Computed values

[GFN1-xTB (tight binding)] ordered GaAs0.75Sb0.25 (Pmm2): Debye temperature (elastic) = 259.3 K
[PET-OMat-S (machine-learned potential)] Al5P3As2 (R3m): volume per atom = 21.9 A^3/atom
[PBE] WTiO5 (Pmc21), +1.5% [001]/[010] shear strain (remark: doubtful: the cell may not be fully relaxed): hole effective mass m_h* harmonically averaged over directions = 1.736 m_0
[rigid-ion Morse (force field)] SnGe2SiO8 (Pm), -4.5% uniaxial strain along [010]: elastic strain energy = 25.25 meV per atom, uniaxial stress (tension positive) = -19.11 GPa
[PBE0] aluminum chloride (AlCl3) (C2/m), +1% axial strain in the [010] direction: calculated lowest direct band-gap energy E_dir = 7.402 eV
[r2SCAN+D3(BJ)] ordered Hg0.5Zn0.5S (P3m1) (remark: doubtful: it includes the strain energy of another functional's geometry): enthalpy of formation = -0.62 eV/atom
[PBEsol+U] MnO (R-3m): maximum site-projected spin moment = 4.625 Bohr magnetons [expt.: ordered moment 4.7 μB (NaCl type, rhombohedrally distorted, for Mn)]
[PBEsol] HfSiC2 (P63mc), +1.5% biaxial strain in the (0001) plane, other dimensions held: calculated bandgap energy = 1.04 eV